Calculations on the HfZrSi$_{2}$(100) surface in P2$_{1}$/m (15.9 Å film) with optB88-vdW (remark: doubtful: it includes the strain energy of another functional's geometry) yield a specific surface energy of 1.92 J/m^2.

Calculations on the trimagnesium diphosphide(11$\bar{2}$0) surface in P$\bar{3}$m1 (10.3 Å film) with r2SCAN meta-GGA (remark: doubtful: it includes the strain energy of another functional's geometry) yield a specific surface energy of 0.98 J/m^2.

Calculations on the rock-salt lead(II) telluride(001) surface (6.4 Å film) with LAK (remark: doubtful: it includes the strain energy of another functional's geometry) yield a specific surface energy of 0.13 J/m^2.

With revPBE, we obtain for the thallium arsenic selenide(11$\bar{2}$0) surface in R3m (14.6 Å film) (remark: doubtful: it includes the strain energy of another functional's geometry) a specific surface energy of 0.04 J/m^2.

With MACE-MPA-0 (machine-learned potential), we obtain for the ScNb$_{2}$VB$_{4}$(010) surface in Amm2 (8.3 Å film) a specific surface energy of 2.73 J/m^2.

Calculations on the Al$_{2}$CS(11$\bar{2}$0) surface in R3m (3.5 Å film) with DFT-LDA (remark: doubtful: it includes the strain energy of another functional's geometry) yield a specific surface energy of 0.89 J/m^2.

With rigid-ion Morse (force field), we obtain for the (100) surface of MgSiO3 in C2/m (10.4 Å film) a specific surface energy of 1.23 J/m^2.

With DFT (PBEsol), we obtain for the (110) surface of Heusler TiFe2Sn in Fm-3m (6.3 Å film) a specific surface energy of 2.23 J/m^2.